Calculated properties

## Sr$_2$MnGe$_2$OS$_6$ (P$\bar{4}$2$_1$m)
r2SCAN results
bulk modulus B: 46 GPa

## intermetallic La$_3$Rh$_2$AgIn$_3$ (P$\bar{6}$2m)
r2SCAN results
bulk modulus B: 81 GPa